Simulation summary

Task: estimate the r2SCAN+rVV10 result for a (11-20)-oriented bismuth antimonide surface [R3m].
Answer: surface energy 0.66 J/m2

Task: estimate the r²SCAN result for a (100)-oriented BaPdIn6 surface [P4/mmm].
Answer: surface energy 0.67 J/m2

Q: What does r2SCAN+rVV10 give for a (11-20)-oriented Pb4Zr3TeO13 surface [R3m]?
A: The surface energy is 1.32 J/m2.

Task: estimate the r2SCAN+rVV10 result for the (0001) surface of Zr3AlC2 MAX phase [P63/mmc].
Answer: surface energy 2.08 J/m2

Q: What does PBEsol give for a (105)-oriented Ta2Ru surface [I4/mmm]?
A: The surface energy is 2.81 J/m2.

Task: estimate the r2SCAN+rVV10 result for a (011)-oriented CFC-12 surface [Fdd2].
Answer: surface energy 0.10 J/m2

Q: What does r²SCAN give for a (20-1)-oriented Ce11O20 surface [P-1]?
A: The surface energy is 0.81 J/m2.

Q: What does r²SCAN give for a (100)-oriented Ca4Hf4O11 surface [Pm]?
A: The surface energy is 1.37 J/m2.

Task: estimate the r²SCAN result for a (11-26)-oriented LaCu3S3 surface [R-3].
Answer: surface energy 0.49 J/m2

Q: What does r²SCAN give for a (110)-oriented GdIr surface [Cmcm]?
A: The surface energy is 1.38 J/m2.

Q: What does r²SCAN give for a (11-20)-oriented Ti4Al3 surface [P6/mmm]?
A: The surface energy is 2.02 J/m2.

Q: What does r2SCAN+U give for a (001)-oriented Li3CuO3 surface [P42/mnm]?
A: The surface energy is 0.74 J/m2.